{"formula": "IrCo6", "sg": "R-3m, rhombohedral", "xc": "r2SCAN", "net magnetic moment [μB/atom]": 1.7}
{"formula": "Ag2AsOF5", "sg": "Imm2", "case": "-1% biaxial strain in the (001) plane", "xc": "LAK", "computed band gap [eV]": 1.9}